Pca2_1 Hf$_{0.5}$Zr$_{0.5}$O$_2$ (101) slab in vacuum (8 cation layers), 1 OH⁻ attached to the positive polar surface and 1 H⁺ to the negative one per 74 Å², 1×2 in-plane supercell, polar c axis, Hf planes alternating with Zr planes by r2SCAN+rVV10 (remark: not checked against measurements) → polar displacement ratio u$_{mid}$/u$_{bulk}$ (mid-film component along u$_{bulk}$) 85 %, magnitude of the in-plane cation–anion polar displacement at the film center 0.199 Å, mid-slab polar offset of cations from anions in the direction of the positive surface 0.147 Å
CH$_3$CH$_2$CH$_3$* → CH$_3$CHCH$_3$* + H* on the Si-terminated tetragonal WSi$_2$(112) surface by harmonic transition-state theory on rev-vdW-DF2 (remark: this method missed its lab check on barriers) → log₁₀ of the forward rate constant k$_f$ (s⁻¹) at 200 °C -1.2, log₁₀ of the forward rate constant k$_f$ (s⁻¹) at 300 °C 1.0, log₁₀ of the forward rate constant k$_f$ (s⁻¹) at 400 °C 2.6, lg(k$_{rev}$/s⁻¹) at 300 °C, site-normalised, unit coverages -6.0, log10 γ at 300 °C, γ = reaction probability per gas-surface collision -11.4
amorphous indium gallium zinc oxide (In:Ga:Zn = 4:2:3 in atomic ratio) with interstitial hydrogen, site average, O bonded to 2×In + 2×Zn by r²SCAN (remark: a learned potential made the glass; not checked against measurements) → relative site energy versus the average O site (q = +1) 0.01 eV
indium gallium zinc oxide InGaZnO$_4$ [P2/m, monoclinic], zinc-vacancy pair (ZnGa–VO), no cation disorder, O site with first shell of 2 Ga + 2 Zn at mean distance 1.99 Å, net spin moment 1 μB in charge state 0 and 0 μB in charge state -1 by DD-r2SCAN (remark: one charge is never the lowest (negative U); such values missed their lab check) → FWHM at 0 K of the luminescence from hole capture by a centre of charge -1 0.47 eV
one N atom replacing one O atom in amorphous In-Ga-Zn oxide (In:Ga:Zn atomic ratio 3:1:2), charge 0, with N bonded to In at 2.11 Å, In at 2.23 Å, In at 2.28 Å, In at 2.29 Å by r²SCAN (remark: a learned potential made the glass) → net charge on that N (Bader partitioning) -1.18 e
clean Rh(111), N atom (in C4H13NSi2; bonded to H and 2 Si, and to Rh of the surface) of reacted SiMe3(NHSiMe3) (split into C4H13NSi2 (on Rh) and 2 × CH3 (on Rh)), surface coverage 1.01 nm⁻² by PBEsol ΔSCF on r2SCAN+rVV10 geometries (remark: not checked against measurements; other products may be lower) → core-level N 1s binding-energy shift (relative to N bonded to H and 2 Si in gaseous SiMe3(NHSiMe3), after adding the adsorbate-free surface's work function) 0.23 eV
α-quartz SiO$_2$ [P3$_2$21, trigonal], iridium interstitial ($\mathrm{Ir_{i}}$), charge -1, atom: O with 2 Si at 1.77 Å and 1 Ir at 2.05 Å, 2.0 Å from the defect by r2SCAN ΔSCF (remark: such values missed their lab check) → O 1s core-level binding energy shift from the defect-free crystal -2.26 eV, O 1s BE shift due to initial-state effects, relative to the perfect lattice -1.23 eV, final-state relaxation contribution to the O 1s BE shift from the perfect-lattice value -1.03 eV
amorphous indium-gallium oxide (1:1 In:Ga), O atom (bonded to 3 In and 1 Ga at 2.08 to 2.16 Å), sample 2, generated by quenching, no defect introduced by r2SCAN with semicore states (remark: such values missed their lab check; a learned potential made the glass) → ¹⁷O quadrupolar coupling constant C_Q 2.28 MHz
SiN(ads) → N(ads) + Si(ads) on γ-TiAl(110) (Al-terminated) by harmonic transition-state theory on RPBE//rev-vdW-DF2 → log₁₀ of the forward rate constant k$_f$ (s⁻¹) at 200 °C 9.4, log₁₀ of the forward rate constant k$_f$ (s⁻¹) at 300 °C 10.0, log₁₀ of the forward rate constant k$_f$ (s⁻¹) at 400 °C 10.4, lg(k$_{rev}$/s⁻¹) at 300 °C, site-normalised, unit coverages 9.2
bilayer of α-In2Se3-type Ga2S3 (fourfold side down) on α-In2Se3-type Ga2S3 (fourfold side up) in AcBbA BaAcB stacking, stacking listed bottom to top, anions in uppercase by DFT-LDA (remark: not checked against measurements) → d$_{int}$ (distance between the layers' facing atomic planes) 3.067 Å, ω$_{shear}$ (rigid layers) 15.2 cm^-1, rigid-layer LBM frequency 28.7 cm^-1
amorphous HfO$_2$ (6.7 F nm⁻²), ligand transfer F* + HI → I* + HF, which hands I to a top Hf atom (originally bonded to 5 F and 1 O), A = 1.19 nm² per surface cell by r2SCAN+rVV10 (remark: one patch of a glass that a learned potential made; the surface is metastable, as it has a lower form) → length of the newly formed I-Hf bond in the product 3.51 Å
tetragonal (P42/nmc) Hf$_{0.5}$Zr$_{0.5}$O$_2$ doped with 9.38 at.% Ge (cation basis), cell and ions relaxed to zero stress, single Zr$_{15}$Hf$_{14}$Ge$_3$O$_{64}$ SQS cell by r2SCAN+rVV10 (remark: the tetragonal cell is distorted, and is tetragonal only on average) → O effective coordination number 2.9, average length of bonds to O 2.078 Å
RuAl(110) (clean surface), F atom (in F4W; bonded to W; one of 2 alike) of reacted WF6 (split into F4W (on Al and Ru) and 2 × F (on Al and Ru)), surface coverage 1.00 nm⁻² by r2SCAN on r2SCAN+rVV10 geometries (remark: other products may be lower) → atoms-in-molecules (AIM) charge on F in the ground state -0.63 e, F Bader charge (core-hole state, incl. hole charge) 0.01 e, ΔN$_{Bader}$ of the adsorbate (core-hole state minus ground state, overestimates charge transfer) 0.77, range of initial-state F 1s core-level shifts among like atoms (max − min) 0.21 eV
monolayer h-BN, etch step ClF3(g) → ClF2 (near the surface, with no covalent bond to it) + F (on 1 B), where the ClF2 is held as an anion (ClF3 breaking its Cl-F bond), 1.35 nm² slab model by r2SCAN+rVV10 → energy of the highest occupied state of the initial slab, referenced to vacuum -6.42 eV, energy of the lowest unoccupied state of the initial slab, referenced to vacuum -0.83 eV, out-of-plane dipole change per cell at the transition state (relative to the surface before reaction, positive outwards) -0.52 e Å
an interstitial O2 molecule in amorphous In-Ga oxide (In:Ga = 3:1), at a site beside a void where it rests at charge 0 as a triplet O2 molecule, with O bonded to In at 2.64 Å, and O bonded to In at 2.51 Å, In at 2.51 Å, Fermi level at the conduction band minimum, against O2 gas by r²SCAN (remark: a learned potential made the glass; not checked against measurements, and a related check on crystals missed; without dispersion; one site in one model) → ΔE$_f$ (charge 0) 1.18 eV
hydroxylated monoclinic ZrO2(-111), with 4.5 bridging OH per nm², reaction [C2H5O]* + Hf(NMe2)4 → NMe2* + [C2H5O]Hf(NMe2)3 (Hf(NMe2)4 = tetrakis(dimethylamido)hafnium) at a full inhibitor layer of ethanol (bound by EtOH + OH* → C2H5O* + H2O; 4.5 per nm²), 1.33 nm² cell, gas at 10 Pa by transition-state theory on optB88-vdW//r2SCAN+rVV10 (remark: not checked against measurements; from a constrained structure, not a true saddle; with estimated vibrations) → Arrhenius activation energy E$_a$ with the adsorbed state as initial state, T = 250 °C 1.56 eV, log10 of the first-order rate constant for reaction of the adsorbed species, in s⁻¹, at 250 °C -8.0, log10 of the reactive sticking coefficient at 250 °C -20.0
As-doped wurtzite Al$_{0.67}$Sc$_{0.33}$N (4.17% anion substitution), cell and ions relaxed to zero stress, single Al$_{32}$Sc$_{16}$N$_{46}$As$_2$ SQS cell by r²SCAN (remark: the same calculation in r2SCAN+rVV10 missed its lab check) → k_t² 12.1 %
periclase (MgO), sodium-vacancy pair (NaMg–VMg), most stable geometry for each charge state by HSE (remark: the supercell may bias an open shell's anisotropy; not checked against measurements) → formation energy relative to the unstrained crystal at -1.5% hydrostatic volume strain, defect charge 0 115 meV, formation energy relative to the unstrained crystal at +1.5% hydrostatic volume strain, defect charge 0 -122 meV, change in defect formation energy at -2% biaxial strain in the (001) plane, most favorable orientation, charge state 0 172 meV, change in defect formation energy at +2% biaxial strain in the (001) plane, most favorable orientation, charge state 0 -262 meV, ΔE$_{form}$ (-1% strain, uniaxial stress ∥ [110], q = 0, most stable orientation) 18 meV, ΔE$_{form}$ (+1% strain, uniaxial stress ∥ [110], q = 0, most stable orientation) -69 meV
CHC(CF$_3$)O* + O* → CC(CF$_3$)O* + OH* on Ru(0001) by harmonic transition-state theory on rev-vdW-DF2 (remark: this method missed its lab check on barriers) → log10(k$_f$/s⁻¹) at 200 °C, per site at unit coverages -2.3, log10(k$_f$/s⁻¹) at 300 °C, per site at unit coverages 0.4, log10(k$_f$/s⁻¹) at 400 °C, per site at unit coverages 2.4, lg(k$_{rev}$/s⁻¹) at 300 °C, site-normalised, unit coverages 5.0
gas-phase reaction Sn(nPr)4 → SnH(nPr)3 + propene by transition-state theory on PBE0-D3(BJ) (remark: not checked against measurements) → log10[k∞(200 °C)/s⁻¹] -18.7, log10[k∞(300 °C)/s⁻¹] -13.0, log10[k∞(400 °C)/s⁻¹] -8.9
adsorbed layer of AlF on Al-terminated Al$_3$Ta(110), lateral cell area: 1.4 nm² by rev-vdW-DF2 (remark: at best metastable in rev-vdW-DF2) → work function for an areal density of 8.6 adsorbates per nm² 4.42 eV, average Bader charge per adsorbate at a coverage of 8.6 nm⁻² -0.11 e, work function for an areal density of 12.9 adsorbates per nm² 5.32 eV
TiO$_2$ in the rutile structure with Ga on 2 of the Ti sites and 1 O site left vacant in 8 formula units, lowest-energy config. found, film: (001), biaxial strain: +2%, SG P1, axes: ideal rutile with a ≤ b, single domain, const. strain, T = 0 K by DFT-LDA (remark: the same calculation in r2SCAN+rVV10 missed its lab check; the cell is polar, so this may be a frozen ferroelectric's response; undoped rutile TiO2 comes out much too soft) → effective out-of-plane k value over ±1 MV/cm 52.7, out-of-plane ΔP at 1 MV/cm (stiffer polarity) 4.57 μC/cm², energy-storage density W at 1 MV/cm normal to the film in the stiffer sense 2.28 J/cm³
gas-phase reaction MoO2Br2 + SiCl(OSiH3)3 → MoO(OSi(OSiH3)3)Br2Cl, second reactant: a molecular model of a chloride; surface modeled: silica by PBE0-D3(BJ)//ωB97X-D3(BJ) (remark: not checked against measurements; another of the model's groups binds in the highest saddle, which may lie too low) → H(TS) − H(separated reactants) at 298 K on the singlet (S = 0) surface 63.7 kJ/mol
polar orthorhombic (Pca21) ZrO2 with Gd on 12.5% of the cation sites and F on 6.25% of the anion sites, stress-free, one quasi-random Zr28Gd4O60F4 cell, single domain, axis 1 the long one and 3 along the polarization as counted from fluorite by r²SCAN (remark: not checked against measurements) → piezoelectric stress constant e33 -1.26 C/m2, piezoelectric stress constant e31 -1.60 C/m2, piezoelectric stress constant e32 -1.47 C/m2, piezoelectric stress constant e15 -0.24 C/m2, piezoelectric stress constant e24 0.66 C/m2
gas-phase dissociative ionization e⁻ + Rh(dmae) → Rh + dmae⁺ (rearranged) + 2 e⁻, dmae: 2-dimethylaminoethoxo by PBE0-D3(BJ)//ωB97X-D3(BJ) (remark: not checked against measurements; a ground state's spin is unsure; an atom's spin-orbit lowering may be too small) → thermochemical onset at 0 K 8.04 eV
alpha-Al$_2$O$_3$, carbon-vacancy pair (CAl–VAl), charge -1, spin 1/2, about C1 symmetry, nucleus: Al with 6 O at 1.89 to 1.95 Å, part of the defect, 5.84 Å from the atom with the most spin by HSE (remark: the isotropic part lacks core polarization) → principal ²⁷Al hyperfine coupling of smallest magnitude -0.09 MHz, intermediate-magnitude principal value of the ²⁷Al hyperfine tensor -0.11 MHz, ²⁷Al principal hyperfine constant A$_{ii}$ (largest in magnitude) 0.20 MHz
SiH$_3$Cl adsorbed on CoSi(100) exposing both Co and Si atoms by RPBE//rev-vdW-DF2 (remark: the same calculation in rev-vdW-DF2 missed its lab check) → ΔE$_{ads}$ (negative for stable adsorption) -0.74 eV, formation energy E$_f$ with respect to gaseous SiH$_4$, HCl and H$_2$ -1.42 eV
wurtzite ZnO [P6$_3$mc, hexagonal], magnesium-lithium pair ($\mathrm{Mg_{Zn}}$–$\mathrm{Li_{i}}$), charge state +1 by r²SCAN (remark: such values missed their lab check, which had only other elements) → initial-state Zn 2p core-level binding energy shift relative to the pristine crystal for an atom 2.0 Å from the defect center 0.83 eV, initial-state Zn 2p core-level shift (CLS) in binding energy vs. pristine bulk, mean over 2 atoms 2.1 Å from the defect centre 0.74 eV, initial-state Zn 2p core-level binding-energy shift relative to the perfect crystal (single atom 3.9 Å from the defect center, lower value of the 2 inequivalent sites at that distance) 0.69 eV, zinc 2p initial-state chemical shift in binding energy, referenced to the perfect lattice and averaged over the 2 atoms in the higher-valued of 2 distinct sets lying 3.9 Å from the centre of the defect 0.78 eV
otherwise H-covered Si(001)-2×1, reaction SiH2Cl* → SiH* + HCl(g) (elimination from an adsorbed fragment; the group's Cl leaves with one of its own H atoms) at the two atoms of one dimer (Ge-SiH2Cl and Ge-H), 2.36 nm² cell by transition-state theory on RPBE//r2SCAN+rVV10 (remark: not checked against measurements) → log₁₀ of the first-order rate constant for crossing the barrier from the start of the path, in s⁻¹, at 400 °C -5.6, log₁₀ of the first-order rate constant for crossing the barrier from the start of the path, in s⁻¹, at 600 °C -1.1, log₁₀ of the first-order rate constant for crossing the barrier from the start of the path, in s⁻¹, at 800 °C 1.7, log₁₀ of the first-order rate constant for crossing the barrier from the start of the path, in s⁻¹, at 1000 °C 3.6
gallium oxide Ga$_2$O$_3$ [C2/m, monoclinic], beta gallium oxide type, a longest, b shortest, beta = 104 deg, shear loading on (100) parallel to [00$\bar{1}$], all other strains free to relax by r²SCAN → lowest vibrational frequency of a small supercell strained 21% in shear (rigid translations removed, imaginary shown as negative) 3.03 THz
amorphous indium-gallium oxide (2:1 In:Ga), In atom (bonded to 5 O; 2.92 Å from the defect) at interstitial H (charge -1; as a hydroxyl; nearest metals Ga at 2.4 Å, In at 2.6 Å, In at 2.6 Å, Ga at 2.8 Å and In at 2.9 Å) by LAK on r2SCAN geometries (remark: such values missed their lab check, which had only other elements; a learned potential made the glass; metals trap two of the electrons, and in HSE06 such forms are almost never as stable as charge +1) → ¹¹⁵In quadrupole coupling C_Q (eQV_zz/h) 146 MHz
gas-phase dissociative electron attachment e⁻ + GaCl2(OMe) → GaCl(OMe)⁻ + Cl by ωB97M-V//ωB97X-D3(BJ) (remark: not checked against measurements) → thermochemical onset at 0 K 1.46 eV